- Ir7Pt (Cmmm), +1.2% biaxial strain in the (010) plane: PET-OMAD-S (machine-learned potential) energy difference ΔE with respect to the unstrained lattice 8.192 meV atom⁻¹, mean biaxial stress (tension positive) 7.348 GPa
- NiMn (P4/mmm), +1.5% uniaxial strain along [001], other dimensions held: GGA-PBE (remark: doubtful) electronic DOS in a window of about ±0.4 eV centered on the Fermi energy 0.935 states/eV per atom
- HfVPtTe6 (P3m1), +0.75% biaxial strain in the (0001) plane: PBE+D3(BJ) lattice strain Δd/d0 of the (0001) planes -0.584 %
- MgCo2O3 (P3m1): LDA+U (remark: not the ground state) maximum local spin moment 2.676 μ_B
- Co2PtMn (Pmmm): GGA-PBEsol (remark: not the ground state; doubtful) magnetic moment 0.84 μB/atom
- LaYAl2O6 (Imm2), +0.5% biaxial strain in the (001) plane: HSE06@PBE calculated direct band gap 6.124 eV
- ordered CsPbCl1.5Br1.5 (P-4m2): r²SCAN (remark: without LO-TO splitting) top zone-centre optical mode 211 cm⁻¹
- CrHfN2 (P4/mmm): LDA electronic DOS in a window of about ±0.2 eV centered on the Fermi energy 0.360 states/eV per atom, avg. Fermi velocity vF 5.657 10⁵ m/s, electron spin polarization in an energy window around EF 15.83 %, maximum local spin moment 2.506 μ_B
- Ag4Pd (Ccce), on the lattice of Ag4In: GGA-PBE avg. NN distance rNN 2.779 Å, mean bond length between the Pd site and its 4 nearest neighbours 2.779 Å
- PdS2 (Pbca), -1.6% biaxial strain in the (001) plane: vdW-DF-C09 (remark: doubtful) electronic DOS in a window of about ±0.4 eV centered on the Fermi energy 0.243 states/eV per atom
- BaPbSn2O6 (Pmm2): GGA-PBEsol wavenumber of the lowest-lying optical phonon at the Brillouin zone centre (negative if imaginary) 36.94 cm⁻¹
- ordered Cd0.5Zn0.5O (Pmc2_1), P1 order with 67% unlike pairs: GGA-PBEsol energy measured from that of the Cm ordering with an unlike-pair fraction of 58% -16.78 meV atom⁻¹
- ordered Ga0.25Al0.75N (Cm): GGA-PBEsol shortest N–neighbor distance in the first coordination shell 1.885 Å, maximum distance from N to its first-shell neighbors 1.952 Å
- HfSSe, two-dimensional crystal: HSE06@PBE calculated direct band gap 1.588 eV
- BaAl2PbO6 (P4/mmm): MACE-MPA-0 (machine-learned potential) ΔEf -2.31 eV per atom
- NbOsCo3Cu3 (P-4m2): SevenNet-l3i5 (machine-learned potential) volume 12.4 Å³/atom